{"formula": "a bilayer of GaSe-type Ga2SeTe (Te-Ga-Ga-Se from the bottom) on ZrSe2 in AbC BaaB stacking", "case": "sites lettered from the bottom, anions in capitals, strained to a common lattice", "xc": "optB86b-vdW", "remark": "not checked against measurements; rough, as the gap is nearly or fully closed", "VBM relative to the vacuum level above [eV]": -5.238, "E_CBM w.r.t. the vacuum above the top surface [eV]": -5.261}